With PBEsol, we obtain for HgCd3S2Te2 (Pmm2) (remark: doubtful: the gap is so narrow that the bands may be crossed or inverted) a calculated E_gap of 0.11 eV.

With PET-OMat-S (machine-learned potential), we obtain for Y4As3Bi (Cmmm) an enthalpy of formation of -1.35 eV atom⁻¹.

Calculations on Ni2Rh5Mn (I4/mmm) with PET-OMat-S (machine-learned potential) yield an average volume per atom of 13.1 Å^3/atom.

With r²SCAN+D3(BJ), we obtain for VZrHfSe6 (R3) (using the HfZrTaSe6 cell parameters) a DOS within ~0.2 eV of E_F of 0.352 states/eV per atom, a spin polarization around the Fermi energy of 70.04 % and a maximum atom-resolved spin moment of 1.457 μB.